First-principles data

compound & space group & system & theory & remark & formation energy from the elements [eV atom⁻¹] \\
\hline
H2MnFeO4 & Pmc21 & - & PBEsol & - & -1.38 \\
GeBiSbTe₄ & P2, no. 3 & - & LDA & - & -0.03 \\
TiMoS5 & Pm & - & PET-OMAD-S (machine-learned potential) & - & -0.53 \\
Ta2NbP3 & P-3m1 & - & r2SCAN & - & -0.56 \\
BiFePbBaO$_6$ & F$\bar{4}$3m & - & PBEsol & - & -1.49 \\
ordered Hg$_{0.5}$Cd$_{0.5}$S & P4/mmm & - & PET-OMAD-S (machine-learned potential) & - & -0.31 \\
Ni$_3$CoGe$_2$Si$_2$ & Pm & - & rSCAN & doubtful: it includes the strain energy of another functional's geometry & -0.33 \\
Bi2SSeTe & R3m & R3m order with 50% unlike pairs & LDA & doubtful: it includes the strain energy of another functional's geometry & -0.35 \\
MoZrN$_2$ & P$\bar{6}$m2 & - & PBE & doubtful: it includes the strain energy of another functional's geometry & -1.04 \\
TlGaTeSe & P4/mbm & - & r2SCAN & doubtful: it includes the strain energy of another functional's geometry & -0.55 \\
InGa3Se4 & P3m1 & - & revPBE+D3(BJ) & - & -0.55 \\
Ni$_4$CoSi$_{10}$ & Immm & - & PET-OMat-S (machine-learned potential) & - & -0.39 \\
B6NSb5 & P3m1 & - & LDA & - & 0.55 \\
CdTl$_2$GeTe$_4$ & I$\bar{4}$2m & - & PET-OMat-S (machine-learned potential) & - & -0.29 \\
Mo$_2$TaTi & Pmmm & - & LDA & - & -0.09 \\
HfSeTe & P$\bar{6}$m2 & - & PBE+D3(BJ) & - & -0.90 \\